DFT results

crystal & symmetry & case & functional & remark & result & observed \\
\hline
(001)-oriented CaZnP surface & C2/m & 12.5 Å thin film & r2SCAN & - & E$_{vac}$ − E$_{VBM}$ 3.0 eV & - \\
(10$\bar{1}$0)-oriented hexagonal barium bromide surface & P$\bar{6}$2m & 7.3 Å thin film & r2SCAN & - & conduction band minimum below the vacuum level 2.2 eV & - \\
(001)-oriented Mn$_2$Pt$_6$Ni surface & Fmmm & 11.6 Å thin film & HSE06 & not the ground state; doubtful & workfunction 5.0 eV & - \\
In2Te & - & (100) film, about 9 Å thick, with Tl for the outermost In & HSE06 & - & DOS within ~0.2 eV of E$_F$ 0.330 states/eV per atom & - \\
GeBrAt & P3m1 & Te substituting for At, 1-in-9 replacement & r2SCAN+rVV10 & - & unit-cell edge length a 4.138 Å; cell length c 6.649 Å; average distance from the impurity site to the 3 nearest atoms 2.755 Å; per-atom volume change ΔV/V$_0$ -2.220 % & - \\
BaZnSe2 & P42/m & (101) surface, 8.5 Å film & HSE06 & - & calculated band gap 3.1 eV & - \\
lithium niobate-type magnesium titanate & - & - & r2SCAN & - & absorption edge at α = 10 μm⁻¹ 4.003 eV; reflectance (589 nm) 15.78 %; RI at 589 nm 2.318; Im(ñ) at 589 nm 0.000; RI at 193 nm 2.032; Im(ñ) at 193 nm 0.685 & MgTiO3 (geikielite (hexagonal), R-3): refractive index 2.19 (mean index) \\
(100)-oriented CaMgSi$_2$P$_4$ surface & I$\bar{4}$ & 9.5 Å thin film & r2SCAN & - & conduction band minimum below the vacuum level 4.6 eV & - \\